Task: estimate the r2SCAN meta-GGA result for cubic cesium silver bismuth chloride.
Answer: mass per unit volume 4.17 g/cm^3, E_hull (compound itself excluded from the hull) -18 meV atom⁻¹ and cohesive energy (E_coh) 3.02 eV per atom

Q: What does DFT (PBE) give for YNi2Si2 [#139]?
A: The mass per unit volume is 5.79 g/cm^3, the E_hull (compound itself excluded from the hull) is -68 meV atom⁻¹, the cohesive energy (E_coh) is 5.43 eV per atom and the DOS(EF) is 0.64 per eV per atom.

Q: What does r2SCAN meta-GGA give for K3AlP2 [#72]?
A: The mass per unit volume is 1.98 g/cm^3, the E_hull (compound itself excluded from the hull) is -13 meV atom⁻¹ and the cohesive energy (E_coh) is 2.80 eV per atom.

Task: estimate the r2SCAN+rVV10 result for Na2V2OS2 [#139].
Answer: mass per unit volume 3.36 g/cm^3, E_hull (compound itself excluded from the hull) 24 meV atom⁻¹ and cohesive energy (E_coh) 4.58 eV per atom